Computed values

When MoTe2/MoS2 bilayer is calculated with HSE06 with r2SCAN's spin-orbit shift, the calculated band gap of MoS2 is 2.07 eV and the calculated band gap of MoTe2 is 1.37 eV. When Na on Ge(110) is calculated with r2SCAN with HSE06 band edges, the barrier height Φ_Bn is 0.686 eV and the barrier height Φ_Bp is -0.0334 eV. When the Fm-3m NaCl(110)/P2_1/c Ag2SiS3(001) interface is calculated with r2SCAN+rVV10 with HSE06 band edges, the valence band offset ΔE_v (positive if lower in Ag2SiS3) is -1.97 eV and the conduction band offset ΔE_c (positive if lower in Ag2SiS3) is 2.21 eV. When P6/mmm NdGa2(0001) on F-43m AlSb(111)B, fit 3 is calculated with r2SCAN+rVV10 with HSE06 band edges (remark: this method failed a lab check: a barrier's change between two metals on one substrate; 4f levels left out), the barrier height Φ_Bn is 1.28 eV and the barrier height Φ_Bp is 0.273 eV. When Y4HfC9 (space group I4/mmm, tetragonal) is calculated with DFT (r2SCAN), the lattice-mismatch strain for the best symmetry-conserving match to a diamond(001) substrate is 0.8 %, the MCIA on diamond(001) (strain ≤ 2%) is 13 Å², the epitaxial strain on diamond (001) (best simple symmetry-preserving lattice match) is 0.8 % and the epitaxial strain on diamond(001) (best simple lattice match) is 0.8 %. We ran DFT (r2SCAN) on ordered BaHf0.5Ti0.5O3 (space group Fm-3m, cubic) and found that its calculated bandgap is 2.90 eV. In experiments on BaHf0.5Ti0.5O3 (alloy, amorphous), the optical gap is 4.6 eV (film, direct allowed transition fit, spectroscopic ellipsometry). We ran r2SCAN+rVV10 on a film of Fm-3m CaF2(110) on P-43m Cu3TaS4(110) and found that its work per unit area to separate the interface into two free surfaces is 0.575 J/m², its minimum interfacial distance is 1.96 Å and its interface dipole potential is -1.07 eV. When P4_2/mnm IrO2(110) on P4_2/mnm SnO2(100) is calculated with r2SCAN+rVV10 with HSE06 band edges (remark: this method failed a lab check: a barrier's change between two metals on one substrate), the barrier height Φ_Bn is 0.359 eV and the barrier height Φ_Bp is 2.49 eV. We ran r2SCAN+rVV10 on Fd-3m ZnGa2O4(111) on Pnma SrCO3(001) and found that its work per unit area to separate the interface into two free surfaces is 1.80 J/m², its minimum interfacial distance is 2.03 Å and its interface dipole potential is 1.71 eV. We ran HSE06 with spin–orbit coupling on Hg0.375Zn0.5Cd0.125Te/Hg0.375Cd0.625Se0.5625Te0.4375 on CdTe(110) and found that its conduction band offset ΔE_c (positive if lower in Hg0.375Zn0.5Cd0.125Te) is -0.529 eV, its valence band offset ΔE_v (positive if lower in Hg0.375Cd0.625Se0.5625Te0.4375) is 0.232 eV, its calculated band gap of Hg0.375Zn0.5Cd0.125Te is 0.553 eV and its calculated band gap of Hg0.375Cd0.625Se0.5625Te0.4375 is 0.257 eV. When a film of P4/nmm BiOI(001) on Pm-3m BaSnO3(100), fit 3 is calculated with r2SCAN+rVV10, the work per unit area to separate the interface into two free surfaces is 0.321 J/m², the minimum interfacial distance is 3.33 Å and the interface dipole potential is -0.279 eV. When a film of P6_3/mmc Ti(0001) on P-3m1 BaMg2P2(10-11), fit 3 is calculated with r2SCAN+rVV10, the minimum interfacial distance is 2.54 Å and the interface dipole potential is 2.38 eV.